DFT results

Compound  Space group  Functional  Remark  Energy relative to the P-6m2 ordering [meV atom⁻¹]
orthorhombic LiSr2AgP2  Pmmn  HSE06  doubtful: it includes the strain energy of another functional's geometry  -3.315